DFT results

crystal, case, theory, remark, IP [eV]
GeSb₂Se₂Te₂, "two-dimensional crystal, biaxial in-plane strain ε = +1.2%", HSE06@PBE, doubtful, 6.14
Mo₃S₄Se₂, two-dimensional crystal, HSE06 hybrid DFT, doubtful, 6.39
Zr₂S₃Se, "two-dimensional crystal, biaxial in-plane strain ε = -0.8%", LDA+SOC, -, 6.83
PtZrSe₄, two-dimensional crystal, HSE06 hybrid DFT, -, 5.37
WPBr, two-dimensional crystal, GGA-PBEsol, doubtful, 6.08
SnSb2Te4, "sheet, +1.6% biaxial strain in its plane", r2SCAN meta-GGA, -, 5.19
BiSb₅Te₉, two-dimensional crystal, GGA-PBE, -, 5.07
Ga₄SeS₃, "two-dimensional crystal, +1.6% in-plane uniaxial strain perpendicular to the shortest lattice vector", DFT-LDA, doubtful, 6.35
GeSe, "two-dimensional crystal, biaxial in-plane strain ε = +3%", r2SCAN meta-GGA, -, 5.08
SnPbSSe, "two-dimensional crystal, biaxial in-plane strain ε = +0.75%", PW91, doubtful, 4.71
Al₆TeSe₃S₂, two-dimensional crystal, r2SCAN meta-GGA, doubtful, 6.06
Sb2SeTe2, "sheet, +3% uniaxial strain along a shortest lattice vector, other dimensions held", HSE06@PBE, -, 5.32
CaSn₃O₄, two-dimensional crystal, HSE06@PBE, doubtful, 5.77
TiSSe, "two-dimensional crystal, same cell size and shape as SnSSe", GGA-PBEsol, doubtful, 5.69
SnPtSe₄, "two-dimensional crystal, -1.2% in-plane uniaxial strain perpendicular to the shortest lattice vector", PBE0@PBE, -, 6.43
GeSb₂STe₃, "two-dimensional crystal, uniaxial Δa/a_0 = -0.8%, with a the shortest lattice vector", HSE06 hybrid DFT, doubtful, 4.54
CdZnBr₄, "two-dimensional crystal, same cell size and shape as CdZnCl₄", HSE06 hybrid DFT, -, 7.66
BiSbSe₂Te, two-dimensional crystal, PBE0@PBE, -, 6.26
Cr4S3OBr4, "sheet, +2% biaxial strain in its plane", GGA-PBEsol, doubtful, 5.68
SnSeS, two-dimensional crystal, HSE06@PBE, doubtful, 6.91
BiSbSeTe₂, two-dimensional crystal, HSE06 hybrid DFT, doubtful, 5.35
MoSeTe, "two-dimensional crystal, uniaxial Δa/a_0 = +3%, with a the shortest lattice vector", HSE06@PBE, doubtful, 4.95
In₃GaSe₃S, "two-dimensional crystal, biaxial in-plane strain ε = +0.75%", MS2, -, 6.11
Re₃Te₂Se₂Br, "two-dimensional crystal, biaxial in-plane strain ε = +1%", GGA-PBE, -, 5.97